DFT results

Zr2Al3, (110) surface slab, approximately 9 Å thick, {210} in cubic notation, with gallium replacing the outermost aluminum by GGA-PBEsol -> vacuum work function 3.73 eV
LiI in Fm-3m, (110) surface, 6.3 Å film by GGA-PBEsol -> surface energy 0.27 J/m2
AuAg2 in Immm, palladium substitutional on gold, sublattice concentration 1/9 by GGA-PBEsol -> energy of substitution -0.17 eV
MoReS4 in Pmmn, two-dimensional crystal, number of layers: 1 by r²SCAN+D3(BJ) -> E_form -0.65 eV/atom
BaRuPtO6 in P312, (11-20) surface, 10.5 Å film by r²SCAN+rVV10 -> largest local magnetic moment (spin contribution) 1.566 Bohr magnetons
Ti3Mo13 in Amm2, zirconium substitutional on titanium (next to 12 Mo and 2 Ti), sublattice concentration 1/6 by HSE06 hybrid DFT -> near-Fermi-level density of states (DOS, window half-width ≈ 0.4 eV) 0.515 states/eV per atom
GeSi6 in R-3m, aluminum substitutional on germanium, sublattice concentration 1/8 by GGA-PBEsol (remark: doubtful) -> M_tot per cell 0.473 Bohr magnetons, largest local magnetic moment (spin contribution) 0.041 Bohr magnetons
RhPd2Cu5 in I4/mmm by GGA-PBEsol -> near-Fermi-level density of states (DOS, window half-width ≈ 0.4 eV) 0.941 states/eV per atom
L12 Pt3Sn in Pm-3m, (311) surface, 3.6 Å film by vdW-DF2 -> near-Fermi-level density of states (DOS, window half-width ≈ 0.2 eV) 0.887 states/eV per atom
MnCoPtAl in F-43m by DFT-LDA -> near-Fermi-level density of states (DOS, window half-width ≈ 0.2 eV) 0.331 states/eV per atom, Fermi velocity averaged over the Fermi surface 5.402 10⁵ m/s, degree of spin polarisation around E_F 34.73 %, largest local magnetic moment (spin contribution) 3.438 Bohr magnetons
Cu2Sn3, (0001) surface slab, around 13 Å in thickness by MVS -> vacuum work function 4.42 eV
In3Al2Sb5 in Cm, neutral aluminum antisite on the indium site (site 1 of 2), 30 atoms per supercell, pure elements as reference by SevenNet-0 (machine-learned potential) -> defect formation energy -0.11 eV
Co2Pt in Pnma, neutral cobalt antisite on the platinum site, Co-rich limit, 24-atom supercell by r²SCAN+rVV10 (remark: doubtful: it includes the strain energy of another functional's geometry) -> defect formation energy 0.19 eV
(10-10)-oriented Ti6CuGa2 surface in P-62m, 12.6 Å slab by GGA-PBEsol -> near-Fermi-level density of states (DOS, window half-width ≈ 0.2 eV) 1.340 states/eV per atom
(010)-oriented BaAgBiTe3 surface in P2_1/m, 6.8 Å slab by r²SCAN+rVV10 -> surface energy 0.60 J/m2
(10-10)-oriented MgScCu2 surface in P6_3/mmc, 3.8 Å slab by GGA-PBEsol -> surface energy 1.72 J/m2
(110)-oriented TiTaMo2 surface in P4mm, 8.9 Å slab by HISS -> near-Fermi-level density of states (DOS, window half-width ≈ 0.2 eV) 0.645 states/eV per atom
Cs2LuAgF6 in Fm-3m by GGA-PBEsol -> theoretical E_g (direct) 3.322 eV
(010)-oriented RbGaP surface in C2/m, 4.0 Å slab by N12-SX -> theoretical E_g (direct) 1.178 eV
ZrV2Ga4 in I4/mmm by GGA-PBEsol -> near-Fermi-level density of states (DOS, window half-width ≈ 0.4 eV) 0.481 states/eV per atom, G_H 98.04 GPa, VRH Young's modulus 240.6 GPa, elastic modulus C11 259.8 GPa, elastic modulus C12 125.2 GPa, elastic modulus C13 72.78 GPa
(100)-oriented HfRh2Al5 surface in I4/mmm, 10.1 Å slab by optPBE-vdW -> near-Fermi-level density of states (DOS, window half-width ≈ 0.2 eV) 0.566 states/eV per atom
MgZrRh in Pnma, iridium substitutional on rhodium, sublattice concentration 1/8 by optB86b-vdW (remark: doubtful: it includes the strain energy of another functional's geometry) -> energy of substitution -0.32 eV
FeRh2Se4 in P-1, chromium substitutional on iron, sublattice concentration 1/4 by GGA-PBEsol -> near-Fermi-level density of states (DOS, window half-width ≈ 0.4 eV) 0.608 states/eV per atom, degree of spin polarisation around E_F 7.92 %, M_tot per cell 0.906 Bohr magnetons, largest local magnetic moment (spin contribution) 2.400 Bohr magnetons
CaZnPtGe2 in I-4m2, (100) surface, 4.2 Å film by r2SCAN meta-GGA (remark: doubtful) -> near-Fermi-level density of states (DOS, window half-width ≈ 0.2 eV) 0.353 states/eV per atom
SrLa2SnO6 in P2_1/c by GGA-PBEsol -> E_form -2.76 eV/atom
HfTi5Nb2N8 in I4/mmm by optB88-vdW (remark: doubtful: it includes the strain energy of another functional's geometry) -> E_form -1.76 eV/atom
LaPtI, sulfur substitutional on iodine in a sheet, sublattice concentration 1/8 by r²SCAN+D3(BJ) -> theoretical max. energy gap near E_F 0.950 eV, theoretical energy gap between occupied and unoccupied states 0.000 eV
MoReS3Se in Pmm2, Bi substituting for Re (next to 4 S and 2 Se), 1 in 4 by rVV10 -> near-Fermi-level density of states (DOS, window half-width ≈ 0.4 eV) 0.454 states/eV per atom
(110)-oriented MnP-type WP surface, 7.0 Å slab by GGA-PBEsol -> surface energy 2.56 J/m2
MnFe5Sn2 in Amm2 by r2SCAN meta-GGA (remark: doubtful: it includes the strain energy of another functional's geometry) -> E_form 0.09 eV/atom
Sc4FeIn3 in P4/mmm by r2SCAN meta-GGA -> volume per atom 20.9 Å3/atom
Mg5GaSn in P4/mmm, aluminum substitutional on gallium, sublattice concentration 1/8 by r²SCAN+SOC -> energy of substitution 0.74 eV